Computed values

CH₃CH₂C* → CH₃CHC* + H* step on the (101) face of Al/Cu-terminated θ-CuAl₂ by rev-vdW-DF2 → d_TS(C-H), breaking bond 1.52 angstrom, magnitude of the imaginary vibrational wavenumber at the saddle point, slab kept rigid 1032 1/cm, Bader charge on the adsorbate in the transition state (net) -1.74 e, ZPE difference between transition state and initial state -0.16 eV
the reaction RuF5* → RuF4* + F* on Al-terminated RuAl(100) precovered with 11.2 F per nm², 1.07 nm² cell by harmonic transition-state theory on optB88-vdW//rev-vdW-DF2 (remark: the same calculation in rev-vdW-DF2 missed its lab check on clean surfaces' barriers; the surface itself rearranges; the layer rearranges into a higher form than its reference, and a lower one may exist) → log10(k_1/s⁻¹), forward step, T = 200 °C 6.2, log10(k_1/s⁻¹), forward step, T = 300 °C 7.4, log10(k_1/s⁻¹), forward step, T = 400 °C 8.2, lg(k_rev/s⁻¹) at 300 °C, site-normalised, unit coverages -4.5